Calculated properties

the reaction 2 CoCp(CO)2(g) + 1/2 Si2Cl6(g) + 5/2 H2(g) → Co2Si(s) + 2 CpH(g) + 4 CO(g) + 3 HCl(g) was studied in RPBE//rev-vdW-DF2 (remark: this method missed its lab check, putting depositions too far uphill), where its reaction energy from total electronic energies equals 3.78 eV, its reaction free energy at 200 °C with each gas at 1 bar equals 0.76 eV, its reaction free energy at 300 °C with each gas at 1 bar equals 0.16 eV and its reaction free energy at 400 °C with each gas at 1 bar equals -0.43 eV.
the reaction WO2Cl2(g) + 1/4 (CH3)3CNH2(g) → W(s) + CO2(g) + 2 HCl(g) + 1/4 NH3(g) was studied in r2SCAN+rVV10//rev-vdW-DF2 (remark: this method missed its lab check, putting depositions too far uphill), where its reaction energy from total electronic energies equals 2.15 eV, its reaction free energy at 200 °C with each gas at 1 bar equals 0.77 eV, its reaction free energy at 300 °C with each gas at 1 bar equals 0.52 eV and its reaction free energy at 400 °C with each gas at 1 bar equals 0.27 eV.
Within RPBE//rev-vdW-DF2, the reaction Ir(CH2CHCH2)(CO)3(g) + 1/4 O2(g) → Ir(s) + CH2CCH2(g) + 3 CO(g) + 1/2 H2O(g) (remark: this method missed its lab check, putting depositions too far uphill) is found to have a reaction energy from total electronic energies of 1.89 eV, a reaction free energy at 200 °C with each gas at 1 bar of -0.59 eV, a reaction free energy at 300 °C with each gas at 1 bar of -1.05 eV and a reaction free energy at 400 °C with each gas at 1 bar of -1.51 eV.
Within RPBE//rev-vdW-DF2, the reaction ScSi(s) + SiH3N(CH3)2(g) → ScN(s) + 2 SiC(s) + 9/2 H2(g) (remark: not checked against measurements) is found to have a reaction energy from total electronic energies of -1.28 eV, a reaction free energy at 200 °C with each gas at 1 bar of -3.58 eV, a reaction free energy at 300 °C with each gas at 1 bar of -3.90 eV and a reaction free energy at 400 °C with each gas at 1 bar of -4.24 eV.
Within optB88-vdW//rev-vdW-DF2, the reaction 3/2 [RhCl3]2(g) + 7/2 Si2H6(g) → Rh3Si4(s) + 3 SiHCl3(g) + 9 H2(g) (remark: this method missed its lab check, putting depositions too far uphill) is found to have a reaction energy from total electronic energies of -17.46 eV, a reaction free energy at 200 °C with each gas at 1 bar of -20.75 eV, a reaction free energy at 300 °C with each gas at 1 bar of -21.35 eV and a reaction free energy at 400 °C with each gas at 1 bar of -21.97 eV.
Within RPBE//rev-vdW-DF2, the reaction Pt(CH3)2(cod)(g) + 1/2 CH3OH(g) → Pt(s) + 5 C2H2(g) + 1/2 CO(g) + 5 H2(g) (cod: 1,5-cyclooctadiene) (remark: this method missed its lab check, putting depositions too far uphill) is found to have a reaction energy from total electronic energies of 12.15 eV, a reaction free energy at 200 °C with each gas at 1 bar of 4.32 eV, a reaction free energy at 300 °C with each gas at 1 bar of 2.99 eV and a reaction free energy at 400 °C with each gas at 1 bar of 1.65 eV.
Within rev-vdW-DF2, the reaction Ru(hfac)2(CO)2(g) + CH3CH(CH3)OH(g) → Ru(s) + 2 Hhfac(g) + CH3C(CH3)O(g) + 2 CO(g) (Hhfac: hexafluoroacetylacetone (enol), hfac: hexafluoroacetylacetonate) (remark: this method missed its lab check, putting depositions too far uphill) is found to have a reaction energy from total electronic energies of 2.65 eV, a reaction free energy at 200 °C with each gas at 1 bar of -0.16 eV, a reaction free energy at 300 °C with each gas at 1 bar of -0.69 eV and a reaction free energy at 400 °C with each gas at 1 bar of -1.21 eV.
the reaction CoH(PF3)4(g) + (CH3)3CNH2(g) → Co(s) + 4 PF3(g) + 1/4 C2H4(g) + HCN(g) + 5/2 CH4(g) was studied in rev-vdW-DF2 (remark: this method missed its lab check, putting depositions too far uphill), where its reaction energy from total electronic energies equals 3.29 eV, its reaction free energy at 200 °C with each gas at 1 bar equals -1.46 eV, its reaction free energy at 300 °C with each gas at 1 bar equals -2.35 eV and its reaction free energy at 400 °C with each gas at 1 bar equals -3.22 eV.
Within rev-vdW-DF2, the reaction Ni(iPr-amd)2(g) + Al(CH3CH(CH2)CH3)3(g) → NiAl(s) + 2 CH3CH(CH3)NC(CH3)NC(CH3)CH3(g) + 3 CH3C(CH2)CH3(g) + 5/2 H2(g) (iPr-amd: N,N'-diisopropylacetamidinate) (remark: this method missed its lab check, putting depositions too far uphill) is found to have a reaction energy from total electronic energies of 1.55 eV, a reaction free energy at 200 °C with each gas at 1 bar of -3.34 eV, a reaction free energy at 300 °C with each gas at 1 bar of -4.20 eV and a reaction free energy at 400 °C with each gas at 1 bar of -5.06 eV.
Within rev-vdW-DF2, the reaction Ti(CH3)2Cp2(g) + 12 H2(g) + 2 SiH4(g) → TiSi2(s) + 12 CH4(g) (remark: this method missed its lab check, putting depositions too far uphill) is found to have a reaction energy from total electronic energies of -13.53 eV, a reaction free energy at 200 °C with each gas at 1 bar of -9.94 eV, a reaction free energy at 300 °C with each gas at 1 bar of -9.66 eV and a reaction free energy at 400 °C with each gas at 1 bar of -9.34 eV.
Within rev-vdW-DF2, the reaction 9 Cu(hfac)(vtms)(g) + 67 [Al(CH3)2Cl]2(g) + 117/2 H2(g) → Cu9Al4(s) + 63 AlH(CH3)2(g) + 67 Al(CH3)Cl2(g) + 9 vtms(g) + 18 C2H2(g) + 18 CO(g) + 66 CH3(g) + 54 HF(g) (hfac: hexafluoroacetylacetonate, vtms: vinyltrimethylsilane, SiC5H12) (remark: this method missed its lab check, putting depositions too far uphill) is found to have a reaction energy from total electronic energies of 278.83 eV, a reaction free energy at 200 °C with each gas at 1 bar of 132.27 eV, a reaction free energy at 300 °C with each gas at 1 bar of 104.50 eV and a reaction free energy at 400 °C with each gas at 1 bar of 76.99 eV.
Within rev-vdW-DF2, the reaction Cu(dmap)2(g) + 3 AlH(CH3)2(g) → CuAl(s) + 2 Al(CH3)3(g) + 2 Hdmap(g) + 1/2 H2(g) (Hdmap: 1-dimethylamino-2-propanol, dmap: 1-dimethylamino-2-propoxide) (remark: this method missed its lab check, putting depositions too far uphill) is found to have a reaction energy from total electronic energies of -3.30 eV, a reaction free energy at 200 °C with each gas at 1 bar of -3.35 eV, a reaction free energy at 300 °C with each gas at 1 bar of -3.42 eV and a reaction free energy at 400 °C with each gas at 1 bar of -3.47 eV.